adsorbed H atom on the Si-terminated Mo₃Si(110) surface precovered with 6.7 I atoms/nm², in-plane cell area 1.35 nm² / r2SCAN+rVV10//rev-vdW-DF2 (remark: the same calculation in rev-vdW-DF2 missed its lab check on clean surfaces) / formation energy w.r.t. H₂ gas: -0.09 eV / coverage-induced change in adsorption energy from the clean surface (positive if weaker): 0.05 eV